{"compound": "the superlattice extrinsic stacking fault on (1 1 1) with displacement vector 1/3[-1 -1 2] on each of two planes in L12 Al3Li", "method": "r²SCAN", "distance from the center of the largest interstitial hole to the nearest nucleus [Å]": 2.00}
{"compound": "NiSi2 (nickel disilicide)", "space_group": "Fm-3m, cubic", "system": "1/2[110](001) slip, interlayer distance across the slip plane: 1.35 Å", "method": "r²SCAN", "remark": "not checked against measurements", "γus (normal relaxation only) [mJ/m²]": 1911, "fraction of the full slip at which the generalized stacking fault energy peaks, relaxed only along the normal": 0.5, "τ_max (relaxed only along the normal) [GPa]": 18.65}
{"compound": "OH(a) → H(a) + O(a) on the (111) face of iridium precovered with oxygen at 5.8 atoms/nm²", "system": "slab cell with a surface area of 1.03 nm²", "method": "optB88-vdW//rev-vdW-DF2", "remark": "not checked against measurements", "ΔE of reaction with adsorbates at infinite separation [eV]": 0.23}
{"compound": "vapor-phase conversion of CuI into CuH(NH2)I via NH3 oxidative addition", "method": "ωB97X-D3(BJ)", "remark": "a species has a lower, rearranged form; a species is a high-lying triplet, not what would really form", "Hirshfeld partial charge on Cu in the reaction product [e]": 0.42}
{"compound": "α-Al2O3(0001) following HF adsorption on the bare surface to θ = 5.1 nm⁻²", "system": "reaction HF(g) → HF(surface, split or whole), 1.37 nm² slab cell", "method": "HSE06//r2SCAN+rVV10", "remark": "not checked against measurements; a rebuilt layer, which a real surface needn't reach", "mean reaction energy between zero coverage and this coverage [eV]": -2.10, "coverage-averaged reaction energy, 2.9 nm⁻² → this coverage [eV]": -1.99}
{"compound": "gallium-doped wurtzite AlN (66.7% of cation sites)", "system": "relaxed lattice parameters and positions (zero stress), one Ga32Al16N48 SQS, no configurational averaging", "method": "HSE06", "√(C33^D/ρ) [km/s]": 8.89}
{"compound": "InGaZnO4 (amorphous)", "system": "H on metal at an O vacancy holding one H (charge -1; with two electrons trapped on metals)", "method": "LAK on r2SCAN geometries", "remark": "such values missed their lab check, which had only other elements; a learned potential made the glass; some sites may ionize in a larger cell; some sites aren't minima in HSE06; some sites include a lasting rearrangement of the glass; most sites are probably less stable than at charge +1", "absolute ²H quadrupole coupling constant C_Q, averaged over 47 sites [MHz]": 0.068, "unsigned quadrupolar coupling C_Q of the ²H nucleus, lowest value among 47 sites [MHz]": 0.030, "largest absolute ²H quadrupole coupling constant C_Q among 47 sites [MHz]": 0.105, "spread (1 s.d.) in the absolute value of the nuclear quadrupole coupling constant C_Q of ²H among 47 sites [MHz]": 0.015, "size of the quadrupole coupling C_Q of ²H (mean over the 5 sites where it's bonded to 1 Ga) [MHz]": 0.079, "size of the quadrupole coupling C_Q of ²H (mean over the 10 sites where it's bonded to 1 Ga and 1 Zn) [MHz]": 0.074}
{"compound": "gaseous Ti(NMe2)2(OH)2", "system": "name: bis(dimethylamido)dihydroxotitanium", "method": "ωB97M-V//ωB97X-D3(BJ)", "weight of Ti-centered 3d orbitals in the relaxed anion's excess-electron orbital [%]": 86, "weight of O-centered 2p orbitals in the relaxed anion's excess-electron orbital [%]": 4, "portion of the geometry-optimised anion's extra-electron orbital falling outside the shells occupied in the free atoms [%]": 6, "excess-electron orbital RMS radius (optimised anion) [Å]": 1.2}